DFT results

With DFT-r2SCAN, we obtain for LiCuMnO₃ (No. 12) a maximum local spin moment of 3.620 Bohr magnetons.
With LDA+U, we obtain for MnRh2O4 (Fd-3m) a maximum local spin moment of 4.469 Bohr magnetons.
With revPBE, we obtain for MnP-type FeAs (No. 62) a maximum local spin moment of 1.188 Bohr magnetons. When FeAs (Pnma) is measured, the ordered moment is 0.5 μB (MnP type, for Fe, double-helical spin order).
Calculations on Mg₈Ni₄B (No. 227) with DFT-PBE yield a maximum local spin moment of 0.000 Bohr magnetons.